wurtzite BeO (space group P63mc), F on O's site next to interstitial H, charge -2 by r²SCAN (remark: such values missed their lab check, which had only other elements; functionals differ on Be's initial-state shifts) → beryllium 1s initial-state core-level shift (CLS) in binding energy with respect to the pristine crystal, for the one atom with the lower value among 2 inequivalent types 1.2 Å from the center of the defect -1.15 eV, Be 1s BE shift vs. defect-free bulk in the initial-state approximation (single atom 1.2 Å from the defect centre, higher-valued of 2 environments at this distance) -1.08 eV, defect-induced change in the 1s binding energy of one beryllium atom 2.0 Å from the center of the defect (initial-state model, relative to the perfect crystal) -1.27 eV, defect-induced change in the 1s binding energy of one beryllium atom 2.3 Å from the center of the defect (initial-state model, relative to the perfect crystal) -1.77 eV, defect-induced change in the 1s binding energy of one beryllium atom 2.4 Å from the center of the defect (initial-state model, relative to the perfect crystal) -0.98 eV, defect-induced change in the 1s binding energy of one beryllium atom 2.5 Å from the center of the defect (initial-state model, relative to the perfect crystal) -1.88 eV